Simulation summary

crystal	case	theory	remark	result
amorphous HfO2 between TiN(001) electrodes with 5.2 more O per nm²	interstitial F (2.5 Å into the amorphous HfO2 from the electrode's outer plane; nearest its centre are F at 0.0 Å, Hf at 2.1 Å and Hf at 2.1 Å) in a stack	PBEsol on r2SCAN geometries	atoms' shifts narrowly missed their lab check; one small model of the interface; the stack has a lower, rebuilt form; includes a wider rearrangement of the stack; atoms move off their sites	initial-state O 1s binding-energy shift caused by the defect (one atom 2.8 Å from the defect's centre, the lower in value of 2 sorts there) -0.20 eV; initial-state O 1s binding-energy shift caused by the defect (one atom 2.8 Å from the defect's centre, the higher in value of 2 sorts there) -0.01 eV; initial-state N 1s binding-energy shift caused by the defect (one atom 2.9 Å from the defect's centre) 0.06 eV; initial-state O 1s binding-energy shift caused by the defect (one atom 3.0 Å from the defect's centre) 0.00 eV; initial-state N 1s binding-energy shift caused by the defect (one atom 3.1 Å from the defect's centre) 0.10 eV; initial-state O 1s binding-energy shift caused by the defect (one atom 3.1 Å from the defect's centre) -0.16 eV
HfO₂ (monoclinic, (001) orientation) on SiO₂ (amorphous)	interstitial Hf (charge +4; 1.4 Å into the amorphous SiO2 from the interface; nearest its centre are Hf at 0.0 Å, O at 1.9 Å and O at 2.0 Å) in a stack	PBEsol on HSE06 geometries	atoms' shifts narrowly missed their lab check; one small model of the interface; includes a wider rearrangement of the stack; atoms move off their sites	initial-state O 1s binding-energy shift caused by the defect (one atom 3.3 Å from the defect's centre) 1.52 eV; initial-state Si 2p binding-energy shift caused by the defect (one atom 3.3 Å from the defect's centre) 1.13 eV; initial-state Hf 4f binding-energy shift caused by the defect (one atom 3.3 Å from the defect's centre) 1.06 eV; initial-state Hf 4f binding-energy shift caused by the defect (one atom 3.5 Å from the defect's centre) 1.40 eV; initial-state Si 2p binding-energy shift caused by the defect (one atom 3.5 Å from the defect's centre) 1.51 eV; initial-state Si 2p binding-energy shift caused by the defect (one atom 3.6 Å from the defect's centre) 1.01 eV
4H-SiC slab with SiO₂-covered polar surfaces	interstitial C (charge -1; spin moment 1 μB; 1.8 Å into the amorphous SiO2 from the interface at the C face (000-1) of 4H-SiC; nearest its centre are C at 0.0 Å, O at 1.4 Å and Si at 1.8 Å) in a stack	PBEsol on HSE06 geometries	atoms' shifts narrowly missed their lab check; one small model of the interface	initial-state O 1s binding-energy shift caused by the defect (one atom 2.9 Å from the defect's centre, the lower in value of 2 sorts there) -0.62 eV; initial-state O 1s binding-energy shift caused by the defect (one atom 2.9 Å from the defect's centre, the higher in value of 2 sorts there) -0.46 eV; initial-state C 1s binding-energy shift caused by the defect (one atom 2.9 Å from the defect's centre) -0.58 eV; initial-state C 1s binding-energy shift caused by the defect (one atom 3.1 Å from the defect's centre) -0.96 eV; initial-state C 1s binding-energy shift caused by the defect (one atom 3.2 Å from the defect's centre) -0.41 eV; initial-state O 1s binding-energy shift caused by the defect (one atom 3.3 Å from the defect's centre) -0.52 eV
amorphous HfO₂ film on amorphous InGaZnO₄	interstitial H (charge +1; 0.5 Å into the amorphous HfO2 from the interface; nearest its centre are H at 0.0 Å, O at 1.0 Å and O at 2.2 Å) in a stack	PBEsol on HSE06 geometries	atoms' shifts narrowly missed their lab check; one small model of the interface	initial-state O 1s binding-energy shift caused by the defect (one atom 2.9 Å from the defect's centre) 0.34 eV; initial-state Zn 2p binding-energy shift caused by the defect (one atom 3.0 Å from the defect's centre) 0.28 eV; initial-state O 1s binding-energy shift caused by the defect (one atom 3.0 Å from the defect's centre) 0.28 eV; initial-state O 1s binding-energy shift caused by the defect (one atom 3.1 Å from the defect's centre) 0.31 eV; initial-state Zn 2p binding-energy shift caused by the defect (one atom 3.1 Å from the defect's centre) 0.23 eV; initial-state O 1s binding-energy shift caused by the defect (one atom 3.3 Å from the defect's centre, the lower in value of 2 sorts there) 0.10 eV
SiO₂-on-silicon system with (110) substrate orientation	O vacancy (charge 0; 3.4 Å into the amorphous SiO2 from the interface; nearest its centre are Si at 1.2 Å, Si at 1.2 Å and O at 2.3 Å) in a stack	PBEsol on HSE06 geometries	atoms' shifts narrowly missed their lab check; one small model of the interface	initial-state O 1s binding-energy shift caused by the defect (one atom 3.5 Å from the defect's centre) -0.10 eV; initial-state Si 2p binding-energy shift caused by the defect (mean over 2 atoms 3.6 Å from the defect's centre) 0.06 eV; initial-state O 1s binding-energy shift caused by the defect (one atom 3.7 Å from the defect's centre) -0.03 eV; initial-state Si 2p binding-energy shift caused by the defect (one atom 3.8 Å from the defect's centre) 0.07 eV; initial-state O 1s binding-energy shift caused by the defect (one atom 3.9 Å from the defect's centre) -0.02 eV; initial-state Si 2p binding-energy shift caused by the defect (one atom 3.9 Å from the defect's centre) 0.08 eV
amorphous Al₂O₃ film on amorphous InGaZnO₄	O vacancy (charge +2; 2.0 Å into the amorphous Al2O3 from the interface; nearest its centre are In at 2.5 Å, Al at 2.5 Å and O at 2.5 Å) in a stack	PBEsol on HSE06 geometries	atoms' shifts narrowly missed their lab check; one small model of the interface; includes a wider rearrangement of the stack	initial-state O 1s binding-energy shift caused by the defect (one atom 3.1 Å from the defect's centre, the highest in value of 3 sorts there) 0.58 eV; initial-state Al 2p binding-energy shift caused by the defect (one atom 3.1 Å from the defect's centre) 0.60 eV; initial-state Ga 2p binding-energy shift caused by the defect (one atom 3.4 Å from the defect's centre) 0.26 eV; initial-state Al 2p binding-energy shift caused by the defect (one atom 3.4 Å from the defect's centre) 0.40 eV; initial-state Al 2p binding-energy shift caused by the defect (one atom 3.8 Å from the defect's centre) 0.77 eV
amorphous SiO₂ film on amorphous InGaZnO₄	interstitial H (charge +1; 1.8 Å into the amorphous SiO2 from the interface; nearest its centre are H at 0.0 Å, O at 1.0 Å and O at 1.8 Å) in a stack	PBEsol on HSE06 geometries	atoms' shifts narrowly missed their lab check; one small model of the interface; includes a wider rearrangement of the stack	initial-state O 1s binding-energy shift caused by the defect (one atom 1.0 Å from the defect's centre) 2.24 eV; initial-state O 1s binding-energy shift caused by the defect (one atom 1.8 Å from the defect's centre) 0.94 eV; initial-state Si 2p binding-energy shift caused by the defect (one atom 2.3 Å from the defect's centre) 1.16 eV; initial-state O 1s binding-energy shift caused by the defect (one atom 2.4 Å from the defect's centre) 0.58 eV; initial-state Si 2p binding-energy shift caused by the defect (one atom 2.5 Å from the defect's centre) 0.58 eV; initial-state O 1s binding-energy shift caused by the defect (one atom 2.7 Å from the defect's centre) 0.45 eV